{"compound": "diamond (carbon)", "system": "Mg-O pair (Mg(C)–O(C)), charge +2, spin 1, about C3v symmetry", "method": "HSE06", "remark": "such values missed their lab check; not corrected for spin contamination", "axial ZFS DSS from the spin-spin interaction alone [MHz]": 2294, "magnitude of the zero-field splitting parameter E (spin-spin contribution only) [MHz]": 0.00}
{"compound": "the gas-phase protolysis TaCp(CO)4 + CH3OH → Ta(CH3O)(CO)4 + CpH", "method": "transition-state theory with Eckart tunneling on r2SCAN-D4//ωB97X-D3(BJ)", "remark": "the same calculation in ωB97M-V missed its lab check on rates", "decadic logarithm of the reaction rate constant in cm³ per molecule per second at 100 °C in the high-pressure limit": -26.9, "decadic logarithm of the reaction rate constant in cm³ per molecule per second at 200 °C in the high-pressure limit": -24.3, "decadic logarithm of the reaction rate constant in cm³ per molecule per second at 300 °C in the high-pressure limit": -22.6, "decadic logarithm of the reaction rate constant in cm³ per molecule per second at 400 °C in the high-pressure limit": -21.4}
{"compound": "reaction Ru(Me-amd)2(CO)2(g) + 1/3 O3(g) → Ru(s) + 2 CH3NC(CH3)NCH2(g) + 2 CO(g) + H2O(g)", "system": "Me-amd: N,N'-dimethylacetamidinate", "method": "ωB97M(2) with measured sublimation enthalpies", "remark": "the same calculation in ωB97M-V missed its lab check", "ΔHr at 298 K [eV]": 0.84}
{"compound": "H₃PO₄-mediated Hf–O bond scission in the HfO₂ model cluster Hf(OH)₃-OHf(OH)₃ in water", "system": "1 further explicit water, etchant at 1 mol/L, a path on which the metal first binds the new group", "method": "PBE0-D3(BJ)/SMD//B3LYP-D4", "remark": "this method missed its lab check; the change with temperature is unreliable; the metal has fewer neighbors than in many solids, so may react far more easily than its film; the metal may hold too few waters; ωB97M-V's barriers on metals are below measured ones; forms with a further bridge, which can be much lower, were left out", "base-10 logarithm of the per-bond Eyring rate in s⁻¹ at 80 °C and an etchant concentration of 1 mol L⁻¹": 4.8, "base-10 logarithm of the per-bond Eyring rate in s⁻¹ at 160 °C and an etchant concentration of 1 mol L⁻¹": 5.9}
{"compound": "a-Sc₂O₃", "system": "one N2 molecule, at one cell's lowest site, centred 2.39 Å from the nearest atom of the undisturbed glass, closest contact N to Sc 2.44 Å, at rest", "method": "r2SCAN+rVV10", "remark": "a learned potential made the glass; for the intact gas, which may also react with the glass", "harmonic vibrational frequency of the guest's highest mode with the glass atoms frozen [cm^-1]": 2370, "2nd highest harmonic normal-mode frequency of the gas species with the glass network fixed [cm^-1]": 330, "harmonic vibrational frequency of the guest's 3rd highest mode with the glass atoms frozen [cm^-1]": 320, "4th highest harmonic frequency of the guest (host atoms fixed) [cm^-1]": 260, "5th highest harmonic frequency of the guest (host atoms fixed) [cm^-1]": 250, "6th highest harmonic frequency of the guest (host atoms fixed) [cm^-1]": 140}
{"compound": "amorphous indium gallium zinc oxide with an atomic ratio of In:Ga:Zn = 3:2:1", "system": "Ga atom (bonded to 5 O; 2.44 Å from the defect) at interstitial H (charge -1; as a hydroxyl; nearest metals Ga at 2.4 Å, In at 2.8 Å, Zn at 2.9 Å, Zn at 3.0 Å and Ga at 3.6 Å)", "method": "r2SCAN", "remark": "not checked against measurements; a learned potential made the glass; it may ionize in a larger cell; metals trap two of the electrons, and in HSE06 such forms are almost never as stable as charge +1; includes a lasting rearrangement of the glass; without the cell's charged background, about 0.2 eV higher per unit of positive charge; with the core hole its sign may differ", "initial-state Ga 1s binding energy relative to the average for gallium in the defect-free film [eV]": 0.49, "initial-state Ga 1s core-level binding energy shift relative to the same atom in the defect-free structure [eV]": 0.38}
{"compound": "WCl₅⁺ + pyridine + 2 e⁻ channel of gas-phase electron-impact ionization of WCl₅(py)", "system": "py: pyridine", "method": "PBE0-D3(BJ)//ωB97X-D3(BJ)", "remark": "not checked against measurements", "thermodynamic energy threshold E_thr at 0 K [eV]": 9.85}
{"compound": "[Au(C₁₀H₁₃N₂O₈)(OH)]³⁻ anion in water", "system": "linear, singlet, ligand bound by 1 carboxyl O, protonated at amine N; ligand, in any protonation state: ethylenediaminetetraacetate", "method": "ωB97M-V/SMD//B3LYP-D4 with no outer waters", "IAO charge on Au [e]": 0.46, "intrinsic atomic orbital charge on the ethylenediaminetetraacetate ligand [e]": -2.76, "IAO partial charge of the OH ligand [e]": -0.70, "q_IAO(most positive H) [e]": 0.378}
{"compound": "Al(F) Σ11 (113)/[11̄0] symmetric tilt grain boundary, fcc Al host with F at the boundary", "system": "most stable site, one solute atom per 0.93 nm²", "method": "r2SCAN", "minimum F-Al distance from the solute [Å]": 1.81, "Bader charge of the F solute [e]": -1.03, "F solute Voronoi volume [Å³]": 16.3}
{"compound": "MgO", "space_group": "Fm-3m", "system": "N on O's site next to N on O's site, in its lowest form at each charge", "method": "HSE06", "remark": "the supercell may bias an open shell's anisotropy; not checked against measurements", "ΔE_form at ε_vol = -1.5% (hydrostatic), q = +3, EF at VBM [meV]": 341, "ΔE_form at ε_vol = +1.5% (hydrostatic), q = +3, EF at VBM [meV]": -336, "ΔEf at -2% biaxial strain in the (001) plane, lowest-energy defect orientation, q = +3, EF = E_VBM [meV]": 714, "ΔEf at +2% biaxial strain in the (001) plane, lowest-energy defect orientation, q = +3, EF = E_VBM [meV]": -551, "change in defect formation energy at -1% strain under uniaxial stress along [110] for charge state +3, most favorable orientation, Fermi level at the VBM [meV]": 222, "change in defect formation energy at +1% strain under uniaxial stress along [110] for charge state +3, most favorable orientation, Fermi level at the VBM [meV]": -57}
{"compound": "α-cristobalite SiO2(101) with 4.9 single silanols per nm²", "system": "band of the rock of CH3 bonded to N (mixed with the bend of OH bonded to Si; the higher in wavenumber of 2 such; one mode per cell) at the reacting site after the step O-HfCl3* + MeNH2 → O-HfCl2(NHMe)* + HCl (earlier: HfCl4 binds at O-H and loses Cl as HCl), 1.6 nm² cell", "method": "PBEsol", "remark": "not checked against measurements; another conformer than in r2SCAN+rVV10; the product may have lower forms; rough, from few k-points", "sum of the two in-plane components of the infrared intensity per cell [km/mol]": 43}
{"compound": "tantalum disilicide", "space_group": "P6₂22", "system": "solute Os atoms, rich limits set by the pure elements or spontaneous vacancies, ignoring other compounds", "method": "PBEsol on r2SCAN geometries", "remark": "not checked against measurements", "activation energy for interstitial diffusion at equilibrium under Ta-rich conditions, referenced to the most stable site [eV]": 4.34, "activation energy for interstitial diffusion at equilibrium under Si-rich conditions, referenced to the most stable site [eV]": 6.09}
{"compound": "HCl-dosed β-Si₃N₄(0001) (5.3 nm⁻² HCl on 6.0 nm⁻² NH₂ and 6.0 nm⁻² NH)", "system": "one impact of a neutral 25 eV Ar atom, incident along the normal, on a line that passes 1.56 Å from Cl 2.5 Å above the top and 0.60 Å from H 0.7 Å above the top, slab at 0 K", "method": "PBEsol on r2SCAN geometries", "remark": "not checked against measurements; a longer run might end differently; one trajectory, not a mean", "net energy change of the relaxed slab plus any departed species at rest, relative to the pristine slab and the free projectile [eV]": 0.47}
{"compound": "monoclinic (P21/c) ZrO2 with La on 3.12% of the cation sites and V on 3.12% of the cation sites", "system": "stress-free, one quasi-random Zr30LaVO64 cell", "method": "PBEsol", "remark": "not checked against measurements", "shortest edge length of the pseudo-cubic unit cell [Å]": 5.141, "second-longest pseudocubic lattice parameter [Å]": 5.210, "pseudocubic long-axis length [Å]": 5.318}
{"compound": "antipolar orthorhombic (Pbca) ZrO2 with N on 3.12% of the anion sites and compensating vacancies on 1.56% of the O sites", "system": "clamped to the polar phase's (001) plane at 0% biaxial strain, in its own lowest orientation, Zr32O61N2 cell", "method": "r2SCAN+rVV10", "unit-cell volume per cation site [Å³]": 33.96, "σin-plane, mean (+ tensile, − compressive) [GPa]": 1.5}
{"compound": "wurtzite aluminum nitride", "system": "Li-Sc pair (Li(Al)–Sc(Al)), charge +1, spin 3/2, about Cs symmetry, nucleus: N with 3 Al at 1.89 to 1.92 Å and 1 Li at 2.07 Å, 3.53 Å from the atom with the most spin, mean of 2 alike", "method": "HSE06", "l = 1 component of the spin population in the atom's PAW sphere [electrons]": 0.479}
{"compound": "Pt(111), with a quarter layer of O in fcc hollows (2×2)", "system": "C atom (in C8H10O2Ru; bonded to O and Ru, and to Pt of the surface; one of 2 alike) of the adsorbed product of the step Ru(dmbd)(CO)3 → Ru(dmbd)(CO)2* + CO* (dmbd = 2,3-dimethylbutadiene), coverage 0.94 per nm²", "method": "RPBE ΔSCF on r2SCAN+rVV10 geometries", "remark": "its lab check passed, but had no case like this; the program warned about the relaxation's electronic state; the product may have lower forms", "C 1s core-level binding energy relative to EF (calibrated against one experimental peak) [eV]": 285.53}
{"compound": "corundum (aluminum oxide)", "system": "Cr dopant on an Al site (Cr(Al)), charge +1, spin 1, about C1 symmetry, nucleus: Al with 6 O at 1.83 to 2.02 Å, 2.83 Å from the atom with the most spin", "method": "HSE06", "remark": "the sign means little, as η is near 1", "²⁷Al nuclear quadrupole coupling constant (NQCC) [MHz]": -2.31, "quadrupole asymmetry parameter": 0.95}
{"compound": "reaction Sc(Me-amd)Cp2* → Sc(CH3NC(CH3)NCH2)Cp2* + H* on Al/Sc-terminated Al3Sc(111) precovered with 6.9 H per nm²", "system": "2.03 nm² cell, Me-amd: N,N'-dimethylacetamidinate", "method": "rev-vdW-DF2", "remark": "the search may have missed a lower arrangement of the layer", "d(C–H) at the transition state for the bond being cleaved [Å]": 2.09, "TS imaginary mode frequency with a frozen slab (absolute value) [cm^-1]": 57, "Q_ads^TS (Bader, net) [e]": -0.50, "ZPE difference between transition state and initial state [eV]": -0.17}
{"compound": "Ar at the coincidence interface of Cu(111) with Ru(0001)", "system": "one solute atom per 0.72 nm², matched at 13:12 surface cells, rotated by 16.1°, Ru strained by -2.7% and -2.7%", "method": "r2SCAN", "remark": "this method missed its lab check; an idealized interface, with no sites tried inside the Ru; the conductor would break within itself first", "free-surface minus interface segregation energy per solute atom (Rice-Wang, negative = embrittling), with the solute on the Ru fracture surface [eV]": -5.49, "work of separation with solute minus that without, per area (solute on the Ru side of the fracture) [J/m2]": -1.22}
{"compound": "rhombohedral LaAlO3", "space_group": "R-3c", "system": "N on O's site next to N on O's site, charge 0, C1 symmetry, local vibrational mode: the only one found about its light atoms", "method": "r2SCAN", "fractional contribution to the kinetic energy of the mode from one aluminum atom located 1.86 Å from the defect nitrogen": 0.29, "proportion of the vibrational mode's kinetic energy carried by the other atom of the defect's N pair": 0.17, "kinetic energy fraction of the mode localized on an O atom near the defect": 0.17, "proportion of the vibrational mode's kinetic energy carried by one atom of the defect's nitrogen pair": 0.14}
{"compound": "cubic SrTiO₃ (Pm-3m) doped with Ta on 6.25% of the Ti sites (1.0×10²¹ cm⁻³)", "system": "periodic array of neutral dopants, at the undoped r2SCAN lattice, no spin-orbit coupling", "method": "HSE06 on r2SCAN geometries", "remark": "not checked against measurements; forms that distort the whole host were lower", "height of the Fermi level above the conduction band bottom in the undoped crystal with the same free-electron density and a uniform neutralising background [eV]": 0.178}
{"compound": "a-Hf₂Si₂O₅N₂", "system": "reaction Hf-O + NH3 → Hf-NH2 + H-O of one molecule with one Hf-O bond, at one 2.02 Å bond picked for a low transition state, with the attacked Hf bonded to 6 O, and the leaving O to 2 Hf at an angle of 104° to the bond", "method": "r2SCAN+rVV10", "remark": "a learned potential made the glass; other bonds change too; includes a lasting rearrangement of the glass", "ZPE correction to the energy of the unreacted molecule next to the bond (relative to the free gas and bare glass) [eV]": 0.13, "ZPVE contribution to the reaction energy ΔEr (w.r.t. the gas-phase reactant and guest-free glass) [eV]": 0.10}
{"compound": "amorphous indium-zinc oxide (2:1 In:Zn)", "system": "O atom (bonded to 2 In and 2 Zn; 3.33 Å from the defect) at interstitial H (charge +1; as a hydroxyl; nearest metals Zn at 2.4 Å, In at 2.6 Å, In at 2.8 Å, In at 2.8 Å and In at 3.4 Å)", "method": "r2SCAN", "remark": "such values missed their lab check; a learned potential made the glass; includes a lasting rearrangement of the glass", "C_Q(¹⁷O) [MHz]": 2.03, "η (EFG)": 0.47}